DFT results

diamond (carbon), potassium on a lattice site (K_C) / DD-RSH-CAM / d_NN(K–C) at q = -2 1.91 Å / magnitude of the K displacement from its lattice site for defect charge -2 0.35 Å
4H-silicon carbide [P63mc], silicon-site potassium (K_Si), lattice site of multiplicity 2 and Wyckoff letter a, bonded to 4 C, bond lengths averaging 1.88 Å / DFT-HSE06 / d_NN(K–C) at q = -2 2.27 Å / magnitude of the K displacement from its lattice site for defect charge -2 0.18 Å / d_NN(K–C) at q = -3 2.36 Å / magnitude of the K displacement from its lattice site for defect charge -3 0.02 Å